Relaxed structures from a DFT study of Mn substituting for Si at the coincidence interface of C54 TiSi2(001) with Ta-terminated WC-type TaN(0001)

They can include metastable forms and reference structures, such as a clean host or a free molecule. Learned potentials proposed many of the starting structures, and made any amorphous part.

A periodic cell (N57Si84Ta76Ti42), relaxed in r2SCAN with the first 59 atoms held:
259
Lattice="11.873 4.1324 0 2.3153 12.3972 0 0.4343 0.3208 24.1686" pbc="T T T"
Si 9.677 5.184 0.043
Si 1.862 6.778 0.019
Si 11.534 9.243 0.044
Si 6.886 9.517 0.03
Si 9.254 13.651 0
Si 4.654 2.365 0.056
Si 4.646 5.151 0.074
Si 6.914 6.719 0.055
Si 11.966 6.687 0.053
Ti 7.105 4.066 0.214
Ti 4.449 7.797 0.209
Si 2.211 9.549 0.192
Ti 6.93 12.13 0.25
Si 11.642 14.684 0.176
Ti 2.358 3.856 0.275
Ti 9.185 8.05 0.252
Ti 11.47 12.011 0.262
Ti 2.332 12.211 0.251
Si 2.337 1.17 0.476
Si 9.191 10.695 0.472
N 4.454 2.196 20.539
N 1.575 2.393 20.547
N 8.96 4.377 20.502
N 6.085 4.59 20.497
N 3.201 4.788 20.518
N 10.556 6.762 20.51
N 7.686 6.989 20.485
N 4.837 7.207 20.481
N 1.982 7.398 20.511
N 12.201 9.172 20.499
N 9.325 9.377 20.541
N 6.466 9.595 20.469
N 3.54 9.807 20.475
N 8.063 11.978 20.526
N 5.159 12.203 20.525
N 12.563 14.166 20.527
N 9.671 14.342 20.477
N 14.159 16.542 20.509
N 10.945 11.767 20.552
Ta 7.452 3.585 21.884
Ta 4.952 8.907 21.865
Ta 6.556 11.261 21.943
Ta 8.157 13.649 21.947
Ta 4.6 3.892 22.011
Ta 1.677 4.059 21.974
Ta 11.893 5.793 21.985
Ta 8.993 6.063 21.969
Ta 6.201 6.26 21.992
Ta 3.402 6.442 21.974
Ta 10.73 8.451 21.969
Ta 7.803 8.623 21.984
Ta 2.095 9.028 22.011
Ta 12.369 10.837 21.98
Ta 3.634 11.432 21.972
Ta 11.091 13.462 21.982
Ta 12.641 15.888 22.016
Ta 2.965 1.464 22.104
Ta 9.436 11.041 22.095
Si 5.025 10.939 24.163
Ti 3.359 5.926 2.219
Ti 8.181 5.932 2.21
Si 8.248 3.189 2.305
Si 5.747 4.526 2.289
Si 10.539 4.512 2.311
Si 0.973 4.558 2.295
Si 5.793 7.33 2.287
Si 10.564 7.308 2.267
Si 3.292 8.664 2.299
Ti 5.721 10.057 2.285
Si 12.856 11.481 2.324
Ti 8.13 14.204 2.312
Ti 1.025 1.829 2.397
Si 3.485 3.162 2.387
Si 8.052 8.704 2.36
Ti 10.51 10.036 2.393
Si 3.421 11.46 2.381
Si 8.098 11.479 2.422
Si 5.761 12.794 2.428
Si 10.432 12.803 2.405
Ti 12.865 14.196 2.372
Si 8.116 4.556 4.435
Ti 5.766 5.924 4.446
Ti 10.537 5.93 4.436
Si 3.418 7.297 4.432
Si 8.186 7.3 4.422
Si 5.697 8.649 4.428
Si 1.008 0.406 4.483
Ti 3.414 1.809 4.526
Si 1.067 3.224 4.506
Si 5.832 3.212 4.479
Si 3.355 4.556 4.46
Si 10.473 8.635 4.486
Ti 3.36 10.039 4.462
Ti 8.11 10.054 4.494
Ti 12.878 10.059 4.466
Si 5.76 11.419 4.48
Si 10.51 11.45 4.496
Si 8.076 12.838 4.509
Si 12.835 12.806 4.482
Ti 10.48 14.227 4.487
Si 12.881 15.59 4.481
Ti 6.937 7.983 6.546
Si 6.93 2.495 6.644
Ti 4.58 3.862 6.627
Ti 9.347 3.868 6.61
Si 2.233 5.237 6.636
Si 6.995 5.241 6.612
Si 11.754 5.29 6.583
Si 4.517 6.579 6.596
Si 9.286 6.567 6.566
Ti 2.186 7.965 6.587
Ti 11.689 7.997 6.633
Si 4.588 9.349 6.566
Si 9.345 9.384 6.589
Si 2.155 10.737 6.577
Si 11.66 10.734 6.595
Si 6.906 10.767 6.591
Ti 4.557 12.136 6.579
Ti 9.306 12.154 6.611
Si 6.969 13.539 6.644
Si 11.704 13.516 6.589
Si 2.165 2.496 6.651
Si 6.915 9.394 8.645
Si 4.579 10.709 8.649
Si 2.301 1.091 8.713
Si 6.87 6.634 8.684
Ti 9.332 7.961 8.677
Si 2.235 9.386 8.674
Si 9.246 10.729 8.685
Ti 11.684 12.13 8.702
Si 11.675 14.848 8.749
Ti 14.034 16.285 8.677
Si 4.573 2.466 8.798
Si 9.385 5.234 8.79
Si 4.618 5.27 8.771
Si 2.111 6.603 8.767
Si 11.668 6.616 8.795
Ti 4.539 7.985 8.766
Si 11.676 9.419 8.763
Ti 6.947 12.13 8.782
Si 9.382 13.523 8.778
Ti 2.179 3.866 8.864
Ti 7.001 3.872 8.853
Si 8.015 8.622 10.596
Si 3.473 11.495 10.599
Ti 1.176 1.786 10.814
Ti 8 5.981 10.804
Ti 10.289 9.943 10.822
Ti 5.754 10.059 10.823
Ti 13.026 14.278 10.811
Ti 3.275 5.729 10.857
Si 12.901 11.618 10.886
Si 10.455 12.618 10.893
Ti 8.245 14.396 10.866
Si 3.462 3.082 11.005
Si 8.498 3.115 11.024
Si 5.734 4.647 11.013
Si 10.786 4.62 11.023
Si 10.348 7.177 11.027
Si 5.703 7.446 11.029
Si 5.779 12.69 11.028
Si 3.411 8.555 11.063
Si 12.555 8.84 11.06
Si 8.072 11.584 11.085
Ta 7.822 8.651 13.143
Ta 3.666 11.47 13.138
Ta 2.984 1.502 13.241
Ta 6.188 6.23 13.247
Ta 12.353 10.764 13.233
Ta 11.026 13.494 13.221
Ta 7.378 3.668 13.267
Ta 4.586 3.868 13.251
Ta 1.784 4.046 13.275
Ta 11.936 5.8 13.276
Ta 9.115 6.058 13.264
Ta 10.753 8.443 13.264
Ta 4.941 8.868 13.29
Ta 2.02 9.037 13.26
Ta 9.475 11.071 13.265
Ta 6.54 11.258 13.299
Ta 12.594 15.795 13.254
Ta 3.334 6.51 13.373
Ta 8.149 13.59 13.363
N 1.586 2.396 14.734
N 8.942 4.369 14.725
N 6.068 4.595 14.749
N 10.585 6.78 14.744
N 7.711 6.985 14.691
N 12.24 9.135 14.737
N 9.331 9.376 14.691
N 6.448 9.588 14.711
N 3.545 9.813 14.708
N 10.949 11.772 14.715
N 5.155 12.204 14.708
N 12.546 14.148 14.726
N 9.66 14.379 14.737
N 14.148 16.531 14.695
N 4.467 2.196 14.751
N 3.219 4.811 14.763
N 4.85 7.202 14.761
N 1.924 7.412 14.762
N 8.057 11.95 14.768
Ta 7.829 8.648 16.141
Ta 3.665 11.474 16.143
Ta 2.966 1.463 16.175
Ta 7.466 3.643 16.167
Ta 4.584 3.858 16.184
Ta 1.71 4.07 16.181
Ta 11.96 5.815 16.167
Ta 9.083 6.04 16.16
Ta 6.21 6.261 16.167
Ta 3.326 6.472 16.19
Ta 10.705 8.429 16.167
Ta 4.942 8.869 16.162
Ta 2.055 9.084 16.168
Ta 12.317 10.82 16.172
Ta 9.44 11.033 16.173
Ta 6.553 11.253 16.171
Ta 11.049 13.427 16.165
Ta 8.166 13.643 16.189
Ta 12.657 15.823 16.16
N 4.463 2.189 17.635
N 1.587 2.404 17.632
N 8.967 4.369 17.612
N 6.085 4.586 17.619
N 3.206 4.798 17.633
N 10.582 6.762 17.619
N 7.707 6.985 17.61
N 4.828 7.199 17.616
N 1.942 7.414 17.627
N 12.202 9.153 17.625
N 9.323 9.373 17.618
N 6.446 9.591 17.607
N 3.553 9.813 17.606
N 10.937 11.761 17.625
N 8.057 11.975 17.628
N 5.164 12.201 17.619
N 12.549 14.155 17.619
N 9.67 14.368 17.622
N 14.16 16.546 17.613
Ta 4.942 8.868 19.046
Ta 2.964 1.466 19.098
Ta 7.467 3.639 19.057
Ta 4.584 3.855 19.082
Ta 1.703 4.074 19.084
Ta 11.956 5.818 19.077
Ta 9.082 6.038 19.064
Ta 6.203 6.254 19.06
Ta 3.327 6.465 19.075
Ta 10.699 8.432 19.075
Ta 7.826 8.654 19.058
Ta 2.059 9.083 19.071
Ta 12.321 10.82 19.079
Ta 9.443 11.038 19.095
Ta 6.556 11.26 19.067
Ta 3.668 11.477 19.062
Ta 11.054 13.424 19.075
Ta 8.168 13.642 19.076
Ta 12.662 15.821 19.071

A slab (MnN57Si83Ta76Ti42, net moment 1.6 μB), relaxed in r2SCAN with the first 59 atoms held:
259
Lattice="11.873 4.1324 0 2.3153 12.3972 0 0 0 34.83" pbc="T T F"
N 11.844 4.145 13.745
N 8.96 4.377 13.738
N 6.085 4.59 13.733
N 10.556 6.762 13.746
N 7.686 6.989 13.722
N 4.837 7.207 13.717
N 1.982 7.398 13.747
N 12.201 9.172 13.735
N 6.466 9.595 13.705
N 3.54 9.807 13.711
N 9.671 14.342 13.713
N 4.454 2.196 13.775
N 1.575 2.393 13.783
N 3.201 4.788 13.755
N 9.325 9.377 13.777
N 10.945 11.767 13.788
N 8.063 11.978 13.762
N 5.159 12.203 13.761
N 12.563 14.166 13.763
Ta 7.452 3.585 15.12
Ta 4.952 8.907 15.101
Ta 4.6 3.892 15.247
Ta 1.677 4.059 15.21
Ta 11.893 5.793 15.221
Ta 8.993 6.063 15.205
Ta 6.201 6.26 15.228
Ta 3.402 6.442 15.21
Ta 10.73 8.451 15.205
Ta 7.803 8.623 15.22
Ta 2.095 9.028 15.248
Ta 12.369 10.837 15.216
Ta 6.556 11.261 15.179
Ta 3.634 11.432 15.209
Ta 11.091 13.462 15.218
Ta 8.157 13.649 15.183
Ta 2.965 1.464 15.34
Ta 9.436 11.041 15.331
Ta 12.641 15.888 15.252
Si 10.111 5.504 17.448
Si 2.297 7.098 17.423
Si 11.968 9.564 17.449
Si 7.32 9.838 17.435
Si 5.025 10.939 17.399
Si 9.688 13.972 17.405
Si 5.088 2.686 17.46
Si 5.08 5.472 17.479
Si 7.348 7.04 17.46
Si 12.4 7.008 17.458
Ti 7.539 4.386 17.619
Ti 4.884 8.118 17.614
Si 2.646 9.87 17.597
Si 12.076 15.005 17.581
Ti 2.792 4.176 17.679
Ti 9.619 8.371 17.657
Ti 11.904 12.332 17.666
Ti 2.766 12.532 17.655
Ti 7.364 12.45 17.655
Si 2.771 1.491 17.88
Si 9.625 11.016 17.877
Ta 2.973 1.469 6.51
Ta 7.47 3.642 6.503
Ta 4.588 3.86 6.506
Ta 1.707 4.078 6.509
Ta 11.966 5.819 6.509
Ta 9.086 6.036 6.503
Ta 6.204 6.253 6.5
Ta 3.323 6.47 6.504
Ta 10.701 8.429 6.508
Ta 7.821 8.647 6.503
Ta 4.939 8.864 6.5
Ta 2.058 9.081 6.504
Ta 12.316 10.82 6.508
Ta 9.436 11.039 6.509
Ta 6.555 11.258 6.505
Ta 3.674 11.475 6.505
Ta 11.05 13.43 6.507
Ta 8.169 13.648 6.508
Ta 12.666 15.823 6.505
N 4.471 2.192 7.983
N 1.591 2.411 7.985
N 11.849 4.152 7.981
N 8.969 4.368 7.977
N 6.086 4.585 7.976
N 3.206 4.802 7.981
N 10.585 6.762 7.981
N 7.704 6.979 7.975
N 4.822 7.195 7.973
N 1.942 7.413 7.979
N 12.2 9.153 7.983
N 9.32 9.373 7.98
N 6.439 9.59 7.975
N 3.556 9.807 7.976
N 10.934 11.763 7.983
N 8.055 11.981 7.981
N 5.172 12.2 7.981
N 12.549 14.155 7.979
N 9.668 14.371 7.98
Ta 2.971 1.469 9.411
Ta 7.468 3.642 9.397
Ta 4.586 3.859 9.404
Ta 1.707 4.077 9.408
Ta 11.964 5.819 9.407
Ta 9.084 6.036 9.399
Ta 6.204 6.253 9.394
Ta 3.322 6.469 9.399
Ta 10.7 8.429 9.405
Ta 7.821 8.647 9.398
Ta 4.939 8.864 9.391
Ta 2.058 9.08 9.4
Ta 12.316 10.82 9.406
Ta 9.436 11.039 9.409
Ta 6.554 11.258 9.401
Ta 3.672 11.475 9.401
Ta 11.05 13.429 9.404
Ta 8.168 13.647 9.404
Ta 12.665 15.823 9.402
N 4.823 7.195 10.845
N 6.442 9.592 10.846
N 3.554 9.808 10.849
N 4.466 2.191 10.867
N 1.59 2.409 10.869
N 11.846 4.152 10.86
N 8.968 4.368 10.852
N 6.084 4.584 10.852
N 3.205 4.799 10.859
N 10.582 6.762 10.859
N 7.703 6.98 10.851
N 1.944 7.412 10.858
N 12.2 9.154 10.862
N 9.322 9.376 10.861
N 10.935 11.761 10.864
N 8.057 11.98 10.861
N 5.171 12.204 10.863
N 12.551 14.155 10.859
N 9.668 14.368 10.854
Ta 2.965 1.468 12.334
Ta 7.467 3.639 12.29
Ta 4.583 3.855 12.313
Ta 1.704 4.075 12.317
Ta 11.957 5.819 12.316
Ta 9.081 6.037 12.303
Ta 6.2 6.252 12.294
Ta 3.327 6.465 12.303
Ta 10.699 8.433 12.312
Ta 7.825 8.654 12.299
Ta 4.942 8.866 12.28
Ta 2.059 9.081 12.307
Ta 12.321 10.821 12.314
Ta 9.443 11.039 12.332
Ta 6.557 11.261 12.303
Ta 3.67 11.477 12.304
Ta 11.054 13.424 12.311
Ta 8.168 13.643 12.307
Ta 12.662 15.821 12.311
Ti 3.789 6.245 19.622
Ti 8.614 6.257 19.614
Si 8.684 3.512 19.702
Si 6.183 4.847 19.689
Si 10.971 4.84 19.719
Si 1.403 4.867 19.7
Si 11.001 7.625 19.679
Si 6.227 7.656 19.694
Si 3.724 8.986 19.706
Ti 6.153 10.379 19.699
Si 13.291 11.799 19.721
Ti 8.563 14.521 19.714
Ti 1.46 2.143 19.807
Si 3.915 3.476 19.785
Si 8.489 9.028 19.769
Ti 10.944 10.354 19.798
Si 3.853 11.78 19.796
Si 8.531 11.796 19.831
Si 6.191 13.108 19.836
Si 10.863 13.122 19.801
Ti 13.298 14.518 19.772
Si 8.551 4.878 21.822
Ti 6.199 6.248 21.839
Si 3.848 7.621 21.828
Si 8.61 7.625 21.83
Si 1.452 0.721 21.907
Ti 3.847 2.13 21.927
Si 1.512 3.539 21.914
Si 6.265 3.531 21.865
Si 3.787 4.876 21.852
Ti 10.975 6.248 21.863
Ti 1.434 6.251 21.863
Si 6.125 8.973 21.851
Si 10.899 8.955 21.896
Ti 3.793 10.36 21.882
Ti 8.546 10.371 21.91
Si 6.195 11.745 21.906
Si 10.941 11.778 21.892
Si 13.269 13.123 21.871
Si 8.509 13.153 21.912
Ti 10.914 14.546 21.876
Si 13.322 15.908 21.879
Si 0.316 1.44 24.018
Si 7.364 2.8 24.012
Ti 5.011 4.182 23.999
Ti 9.774 4.193 23.978
Si 2.663 5.564 24.013
Si 7.422 5.556 23.976
Si 4.963 6.928 23.969
Si 9.729 6.931 23.973
Ti 2.62 8.309 23.977
Ti 7.381 8.306 23.971
Ti 12.129 8.31 24.024
Si 5.027 9.697 24.001
Si 9.79 9.708 24.017
Si 2.58 11.082 24.002
Si 7.332 11.058 24.012
Si 12.092 11.056 23.981
Ti 9.732 12.449 24.019
Ti 4.989 12.451 24.029
Si 7.379 13.845 24.028
Si 12.135 13.836 23.965
Si 2.604 2.782 24.071
Si 5.023 5.598 26.107
Si 9.792 5.572 26.099
Si 7.348 6.918 26.098
Si 2.559 6.956 26.123
Ti 9.758 8.305 26.148
Si 2.629 9.708 26.097
Si 7.394 9.701 26.111
Si 12.105 9.737 26.128
Ti 7.372 12.441 26.137
Ti 12.102 12.453 26.094
Si 9.787 13.832 26.149
Si 12.107 15.178 26.089
Si 2.738 1.39 26.227
Si 5.024 2.782 26.172
Ti 2.642 4.21 26.23
Ti 7.4 4.193 26.183
Si 12.143 6.929 26.151
Ti 4.987 8.302 26.151
Si 4.981 11.057 26.166
Si 9.664 11.078 26.185
Ti 2.616 12.443 26.196
Si 8.787 3.439 28.207
Si 10.828 4.949 28.223
Si 1.263 4.999 28.246
Ti 8.562 6.229 28.22
Ti 3.752 6.27 28.214
Si 6.299 7.527 28.23
Si 8.479 9.027 28.211
Si 3.689 9.08 28.214
Ti 13.342 14.559 28.236
Ti 1.466 2.144 28.268
Si 3.967 3.282 28.326
Si 5.965 4.928 28.252
Si 11.043 7.602 28.27
Ti 6.182 10.26 28.276
Ti 10.873 10.402 28.285
Si 4.082 11.839 28.306
Si 13.294 11.841 28.27
Si 10.949 13.087 28.267
Ti 8.691 14.611 28.278
Si 8.504 11.848 28.353
Mn 6.264 13.134 28.527

A slab (MnN57Si83Ta76Ti42, net moment 3.6 μB), relaxed in r2SCAN with the first 59 atoms held:
259
Lattice="11.873 4.1324 0 2.3153 12.3972 0 0 0 34.83" pbc="T T F"
N 11.844 4.145 13.745
N 8.96 4.377 13.738
N 6.085 4.59 13.733
N 10.556 6.762 13.746
N 7.686 6.989 13.722
N 4.837 7.207 13.717
N 1.982 7.398 13.747
N 12.201 9.172 13.735
N 6.466 9.595 13.705
N 3.54 9.807 13.711
N 9.671 14.342 13.713
N 4.454 2.196 13.775
N 1.575 2.393 13.783
N 3.201 4.788 13.755
N 9.325 9.377 13.777
N 10.945 11.767 13.788
N 8.063 11.978 13.762
N 5.159 12.203 13.761
N 12.563 14.166 13.763
Ta 7.452 3.585 15.12
Ta 4.952 8.907 15.101
Ta 4.6 3.892 15.247
Ta 1.677 4.059 15.21
Ta 11.893 5.793 15.221
Ta 8.993 6.063 15.205
Ta 6.201 6.26 15.228
Ta 3.402 6.442 15.21
Ta 10.73 8.451 15.205
Ta 7.803 8.623 15.22
Ta 2.095 9.028 15.248
Ta 12.369 10.837 15.216
Ta 6.556 11.261 15.179
Ta 3.634 11.432 15.209
Ta 11.091 13.462 15.218
Ta 8.157 13.649 15.183
Ta 2.965 1.464 15.34
Ta 9.436 11.041 15.331
Ta 12.641 15.888 15.252
Si 10.111 5.504 17.448
Si 2.297 7.098 17.423
Si 11.968 9.564 17.449
Si 7.32 9.838 17.435
Si 5.025 10.939 17.399
Si 9.688 13.972 17.405
Si 5.088 2.686 17.46
Si 5.08 5.472 17.479
Si 7.348 7.04 17.46
Si 12.4 7.008 17.458
Ti 7.539 4.386 17.619
Ti 4.884 8.118 17.614
Si 2.646 9.87 17.597
Si 12.076 15.005 17.581
Ti 2.792 4.176 17.679
Ti 9.619 8.371 17.657
Ti 11.904 12.332 17.666
Ti 2.766 12.532 17.655
Ti 7.364 12.45 17.655
Si 2.771 1.491 17.88
Si 9.625 11.016 17.877
Ta 2.973 1.469 6.51
Ta 7.47 3.642 6.503
Ta 4.588 3.86 6.506
Ta 1.707 4.078 6.509
Ta 11.966 5.819 6.509
Ta 9.086 6.036 6.503
Ta 6.204 6.253 6.5
Ta 3.323 6.47 6.504
Ta 10.701 8.429 6.508
Ta 7.821 8.647 6.503
Ta 4.939 8.864 6.5
Ta 2.058 9.081 6.504
Ta 12.316 10.82 6.508
Ta 9.436 11.039 6.509
Ta 6.555 11.258 6.505
Ta 3.674 11.475 6.505
Ta 11.05 13.43 6.507
Ta 8.169 13.648 6.508
Ta 12.666 15.823 6.505
N 4.471 2.192 7.983
N 1.591 2.411 7.985
N 11.849 4.152 7.981
N 8.969 4.368 7.977
N 6.086 4.585 7.976
N 3.206 4.802 7.981
N 10.585 6.762 7.981
N 7.704 6.979 7.975
N 4.822 7.195 7.973
N 1.941 7.413 7.979
N 12.2 9.153 7.983
N 9.32 9.373 7.98
N 6.439 9.59 7.975
N 3.556 9.807 7.976
N 10.934 11.763 7.983
N 8.055 11.981 7.981
N 5.172 12.2 7.981
N 12.549 14.155 7.979
N 9.668 14.371 7.98
Ta 2.971 1.469 9.411
Ta 7.468 3.642 9.397
Ta 4.586 3.859 9.404
Ta 1.707 4.077 9.408
Ta 11.964 5.819 9.407
Ta 9.084 6.036 9.399
Ta 6.204 6.253 9.394
Ta 3.322 6.469 9.399
Ta 10.7 8.429 9.405
Ta 7.821 8.647 9.398
Ta 4.939 8.864 9.391
Ta 2.058 9.08 9.4
Ta 12.316 10.82 9.406
Ta 9.436 11.039 9.409
Ta 6.554 11.258 9.401
Ta 3.672 11.475 9.401
Ta 11.05 13.429 9.404
Ta 8.168 13.647 9.404
Ta 12.665 15.823 9.402
N 4.823 7.195 10.845
N 6.442 9.592 10.846
N 3.554 9.808 10.849
N 4.466 2.191 10.867
N 1.59 2.409 10.869
N 11.846 4.152 10.86
N 8.968 4.368 10.852
N 6.084 4.584 10.852
N 3.205 4.799 10.859
N 10.582 6.762 10.859
N 7.703 6.98 10.851
N 1.944 7.413 10.858
N 12.2 9.154 10.862
N 9.322 9.376 10.861
N 10.935 11.761 10.864
N 8.057 11.98 10.861
N 5.171 12.204 10.863
N 12.551 14.155 10.859
N 9.668 14.368 10.854
Ta 2.965 1.468 12.334
Ta 7.467 3.639 12.29
Ta 4.583 3.855 12.313
Ta 1.704 4.075 12.317
Ta 11.957 5.819 12.316
Ta 9.082 6.037 12.303
Ta 6.2 6.252 12.294
Ta 3.327 6.465 12.303
Ta 10.699 8.433 12.312
Ta 7.825 8.654 12.299
Ta 4.942 8.866 12.28
Ta 2.059 9.081 12.307
Ta 12.321 10.821 12.314
Ta 9.443 11.039 12.332
Ta 6.557 11.261 12.303
Ta 3.67 11.477 12.304
Ta 11.054 13.424 12.311
Ta 8.168 13.643 12.307
Ta 12.662 15.821 12.311
Ti 3.791 6.247 19.621
Ti 8.613 6.254 19.619
Si 8.684 3.511 19.711
Si 6.184 4.84 19.691
Si 10.969 4.837 19.721
Si 1.404 4.875 19.692
Si 10.998 7.626 19.678
Si 6.226 7.654 19.691
Si 3.726 8.987 19.704
Ti 6.155 10.379 19.695
Si 13.293 11.806 19.725
Ti 8.564 14.52 19.715
Ti 1.457 2.143 19.8
Si 3.917 3.476 19.781
Si 8.491 9.028 19.772
Ti 10.945 10.358 19.799
Si 3.855 11.779 19.787
Si 8.535 11.795 19.832
Si 6.192 13.107 19.832
Si 10.865 13.125 19.81
Ti 13.3 14.518 19.778
Si 3.789 4.878 21.842
Si 8.551 4.875 21.839
Ti 6.202 6.245 21.835
Si 3.842 7.626 21.823
Si 8.611 7.625 21.834
Si 6.13 8.971 21.839
Si 1.451 0.722 21.892
Ti 3.859 2.123 21.92
Si 1.502 3.543 21.891
Si 6.281 3.525 21.876
Ti 1.432 6.251 21.86
Ti 10.971 6.25 21.86
Si 10.896 8.957 21.892
Ti 3.787 10.365 21.872
Ti 8.546 10.373 21.916
Si 6.198 11.741 21.898
Si 10.944 11.779 21.9
Si 13.263 13.125 21.887
Si 8.516 13.151 21.919
Ti 10.917 14.545 21.896
Si 13.318 15.911 21.892
Si 4.972 6.921 23.947
Si 0.303 1.424 24.005
Si 2.605 2.802 24.003
Ti 5.012 4.181 23.991
Ti 9.767 4.185 24.005
Si 2.663 5.578 23.995
Si 7.421 5.569 23.999
Si 9.72 6.93 23.981
Ti 2.626 8.31 23.993
Ti 7.373 8.314 23.969
Ti 12.135 8.308 24.007
Si 5.027 9.705 23.959
Si 9.792 9.697 24.02
Si 2.572 11.063 24.015
Si 7.341 11.08 24.028
Si 12.094 11.057 23.993
Ti 4.984 12.452 24.004
Ti 9.743 12.453 24.032
Si 7.393 13.835 24.039
Si 12.137 13.841 24.002
Si 7.367 2.784 24.056
Si 2.679 1.444 26.124
Si 5.03 2.808 26.143
Si 4.998 5.604 26.103
Si 9.78 5.593 26.114
Si 12.116 6.916 26.126
Si 7.311 6.955 26.118
Ti 4.985 8.313 26.075
Si 2.67 9.692 26.135
Si 7.385 9.704 26.107
Si 12.142 9.713 26.118
Si 4.99 11.036 26.102
Ti 12.128 12.444 26.12
Ti 2.642 4.183 26.154
Ti 7.405 4.211 26.221
Si 2.55 6.95 26.162
Ti 9.745 8.3 26.166
Si 9.734 11.061 26.175
Ti 7.373 12.445 26.211
Ti 2.6 12.452 26.192
Si 9.813 13.791 26.221
Si 12.103 15.173 26.162
Ti 1.454 2.105 28.245
Si 1.354 4.91 28.211
Si 6.016 5.002 28.23
Ti 8.501 6.264 28.211
Si 11.058 7.523 28.247
Si 8.435 9.071 28.222
Ti 6.221 10.42 28.248
Si 3.985 11.705 28.216
Si 6.033 13.211 28.243
Si 8.729 3.271 28.319
Si 3.942 3.471 28.264
Si 10.716 4.918 28.259
Ti 3.755 6.268 28.263
Si 6.154 7.707 28.267
Si 3.846 8.944 28.258
Ti 10.932 10.261 28.285
Si 8.836 11.841 28.314
Si 13.26 11.841 28.337
Ti 8.549 14.545 28.262
Ti 13.45 14.6 28.271
Mn 11.024 13.126 28.517
